[hybrid DFT (HSE06)] periclase (MgO), magnesium vacancy defect next to an aluminum dopant on a magnesium site, charge 0, spin 1/2, about Cs symmetry, nucleus: Al with 6 O at 1.91 to 2.06 Å, part of the defect, 3.58 Å from the atom with the most spin (remark: HSE06, which gave the structure, may spread the hole too far; its structure isn't quite that of the measured centre; the isotropic part lacks core polarization): principal ²⁷Al hyperfine coupling of smallest magnitude = -0.23 MHz, aluminum-27 A-tensor principal value ranked second by magnitude = -1.32 MHz, largest-magnitude principal component of A(²⁷Al) = -1.34 MHz
[hybrid DFT (HSE06)] rutile (TiO2), gallium dopant on a titanium site next to an aluminum dopant on a titanium site, charge -1, spin 1/2, about C1 symmetry, nucleus: Al with 6 O at 1.86 to 1.96 Å, part of the defect, 1.96 Å from the atom with the most spin (remark: this charge is never the stable one; the isotropic part lacks core polarization): principal ²⁷Al hyperfine coupling of smallest magnitude = -16.4 MHz, aluminum-27 A-tensor principal value ranked second by magnitude = -19.5 MHz, largest-magnitude principal component of A(²⁷Al) = -19.7 MHz
[hybrid DFT (HSE06)] w-AlN, mercury dopant on an aluminum site, charge +1, spin 1, about Cs symmetry, nucleus: Al with 4 N at 1.87 to 1.92 Å, 1.92 Å from the atom with the most spin (remark: the isotropic part lacks core polarization): principal ²⁷Al hyperfine coupling of smallest magnitude = -8.35 MHz, aluminum-27 A-tensor principal value ranked second by magnitude = -9.91 MHz, largest-magnitude principal component of A(²⁷Al) = -10.0 MHz
[hybrid DFT (HSE06)] rutile GeO2 (space group P4_2/mnm), gallium dopant on a germanium site next to an aluminum dopant on a germanium site, charge -1, spin 1/2, about Cs symmetry, nucleus: Al with 6 O at 1.84 to 1.98 Å, part of the defect, 1.98 Å from the atom with the most spin (remark: the isotropic part lacks core polarization): principal ²⁷Al hyperfine coupling of smallest magnitude = -11.8 MHz, aluminum-27 A-tensor principal value ranked second by magnitude = -14.7 MHz, largest-magnitude principal component of A(²⁷Al) = -14.9 MHz
[hybrid DFT (HSE06)] monoclinic ZrO2 (space group P2_1/c), aluminum dopant on a zirconium site next to an aluminum dopant on a zirconium site, charge -1, spin 1/2, about C1 symmetry, nucleus: Al with 4 O at 1.84 to 1.88 Å, part of the defect, 2.65 Å from the atom with the most spin (remark: this charge is never the stable one; the isotropic part lacks core polarization): principal ²⁷Al hyperfine coupling of smallest magnitude = -11.2 MHz, aluminum-27 A-tensor principal value ranked second by magnitude = -12.1 MHz, largest-magnitude principal component of A(²⁷Al) = -12.5 MHz
[hybrid DFT (HSE06)] α-Al2O3, sodium dopant on an aluminum site, charge -1, spin 1/2, about C1 symmetry, nucleus: Al with 6 O at 1.86 to 1.97 Å, 2.92 Å from the atom with the most spin (remark: the isotropic part lacks core polarization): principal ²⁷Al hyperfine coupling of smallest magnitude = -5.23 MHz, aluminum-27 A-tensor principal value ranked second by magnitude = -6.97 MHz, largest-magnitude principal component of A(²⁷Al) = -7.59 MHz
[hybrid DFT (HSE06)] ordered Hf0.5Zr0.5O2 (space group Pc), silicon dopant on a hafnium site next to an aluminum dopant on a hafnium site, polar orthorhombic phase, Hf and Zr in alternate (001) planes, charge 0, spin 1/2, about C1 symmetry, nucleus: Al with 6 O at 1.83 to 2.08 Å, part of the defect, 1.83 Å from the atom with the most spin (remark: a lower, rearranged state exists; the isotropic part lacks core polarization): principal ²⁷Al hyperfine coupling of smallest magnitude = -27.1 MHz, aluminum-27 A-tensor principal value ranked second by magnitude = -31.2 MHz, largest-magnitude principal component of A(²⁷Al) = -31.4 MHz
[hybrid DFT (HSE06)] C-type Y2O3, oxygen vacancy defect next to an aluminum dopant on an yttrium site, charge +1, spin 1/2, on the Y site with 6 O at a mean 2.28 Å, about C1 symmetry, nucleus: Al with 4 O at 1.83 to 1.88 Å, part of the defect, 3.72 Å from the atom with the most spin (remark: the isotropic part lacks core polarization): principal ²⁷Al hyperfine coupling of smallest magnitude = -4.07 MHz, aluminum-27 A-tensor principal value ranked second by magnitude = -6.50 MHz, largest-magnitude principal component of A(²⁷Al) = -6.62 MHz
[hybrid DFT (HSE06)] baddeleyite-type HfO2, aluminum dopant on a hafnium site next to an aluminum dopant on a hafnium site, charge -1, spin 1/2, about C1 symmetry, nucleus: Al with 6 O at 1.87 to 2.03 Å, part of the defect, 1.92 Å from the atom with the most spin (remark: this charge is never the stable one; the isotropic part lacks core polarization): principal ²⁷Al hyperfine coupling of smallest magnitude = -18.5 MHz, aluminum-27 A-tensor principal value ranked second by magnitude = -21.5 MHz, largest-magnitude principal component of A(²⁷Al) = -21.8 MHz